With r2SCAN, we obtain for Zn4MgCa2Ba [R-3m, no. 166] an interband contribution to ε_2 at 0.5 eV of 83, an interband contribution to ε_2 at 0.75 eV of 59, an interband contribution to ε_2 at 1 eV of 40, an interband contribution to ε_2 at 1.25 eV of 31, an interband contribution to ε_2 at 1.5 eV of 21 and an interband contribution to ε_2 at 2 eV of 12.

Calculations on Ni4Y2SbAs3 [P-4m2, no. 115] with r2SCAN yield an interband contribution to ε_2 at 0.5 eV of 69, an interband contribution to ε_2 at 0.75 eV of 38, an interband contribution to ε_2 at 1 eV of 24, an interband contribution to ε_2 at 1.25 eV of 20, an interband contribution to ε_2 at 1.5 eV of 14 and an interband contribution to ε_2 at 2 eV of 18.

With r2SCAN, we obtain for SrWNiP2 [I-4m2] an interband contribution to ε_2 at 3 eV of 9.3 and an interband contribution to ε_2 at 5 eV of 7.0.

With r2SCAN, we obtain for Sn2Ga2Ba3 [Immm, no. 71] an interband contribution to ε_2 at 3 eV of 11 and an interband contribution to ε_2 at 5 eV of 5.5.